Calculated properties

thermal ALD of TiSi2 by sequential Ti(CH3)Cl3, then SiH4, then H2 exposures on Si/Ti-terminated C54-type TiSi2(131) (axes ordered a < b < c), doses: 10 Pa for 2 s then 100 Pa for 10 s then 100 Pa for 10 s, with 5 s purges
functional: a mean-field microkinetic model on optB88-vdW//rev-vdW-DF2 (worse than guessing on published processes)
remark: this model missed its lab check; growth from the precursor alone may be false; the model has no sink for the precursor's carbon, so any that stays limits growth; some by-products' volatility is assumed; saturation is unsure, as dense layers rebuild the surface; no growth of TiSi2; that may be false, as this functional puts deposition too far uphill
net Si growth per cycle at 200 °C: 0.00 atoms/nm²
net Ti growth per cycle at 200 °C: 0.00 atoms/nm²